Simulation summary

According to ωB97X-D3(BJ), gaseous YCl2(OSiMe3)⁺ (doublet, cation of: dichloro(trimethylsiloxo)yttrium) has a q_Hirshfeld(Y) of 0.99 e, a Hirshfeld charge q(Cl) per atom of -0.25 e, a sum of Hirshfeld atomic charges over the OSi(CH3)3 ligand of 0.51 e, a Hirshfeld N_α − N_β for the Y atom of 0.00, a Hirshfeld spin population on each Cl atom of 0.00 and a trimethylsiloxo-ligand Hirshfeld spin population of 0.99.
According to ωB97X-D3(BJ), gaseous YEt2(OH)⁻ (doublet, rearranged, anion of: diethyl(hydroxo)yttrium) has a q_Hirshfeld(Y) of 0.19 e and a Hirshfeld N_α − N_β for the Y atom of 0.90.